Simulation summary

vdW-DF predicts that K2MnI5(100) (I4mm) (4.2 Å film) has a theoretical band gap of 0.40 eV.
HSE predicts that CaO2(001) (Immm) (9.1 Å film) has a theoretical band gap of 4.05 eV.
HSE12s gives Mg2BN2Br(001) (C2/c) (12.2 Å film) a theoretical band gap of 4.30 eV.
HSE gives MgHgZnS3(010) (Imm2) (8.0 Å film) a theoretical band gap of 2.54 eV.
HSEsol predicts that the (100) surface of VGe2 (I4/mmm) (9.7 Å film) has a theoretical band gap of 0.00 eV.
GGA-PBEsol gives the (001) surface of Pd2In (Pnma) (4.1 Å film) a theoretical band gap of 0.00 eV.
HISS+SOC predicts that CsSnFBr2(010) (P2_1/m) (6.6 Å film) (remark: doubtful: the cells may differ in a second way, such as a distortion that only some of them made, so their differences needn't come from the stated change) has a theoretical band gap of 4.51 eV.
HSE gives ordered Si0.5Sn0.5 (P6_3mc) a theoretical band gap of 0.75 eV.
HSE06@PBE gives the (001) surface of Al2Ge2O7 (C2/c) (9.1 Å film) a theoretical band gap of 5.40 eV.
DD-RSH-CAM predicts that Tl2InN3O6 (C2) has a theoretical band gap of 3.19 eV.
HSEsol gives K2AuAgO4(010) (Amm2) (8.6 Å film) a theoretical band gap of 1.87 eV.
AM05 predicts that ordered Ga0.25Al0.75P0.5Sb0.5 (Cm) has a theoretical band gap of 0.60 eV.
HSE predicts that CrIr(11-20) (P-6m2) (9.3 Å film) has a theoretical band gap of 0.00 eV.
GGA-PBEsol gives CdZn2S3 (Cc) a theoretical band gap of 1.61 eV.
B1WC predicts that ordered Zn0.4Hg0.6Se0.2Te0.8 (C2) has a theoretical band gap of 0.56 eV.
HSE gives a slab model of the (11-20) surface of YAu2In (about 9 Å thick (on the ordered crystal's own axes), with Pd for the outermost Au) a theoretical band gap of 0.00 eV.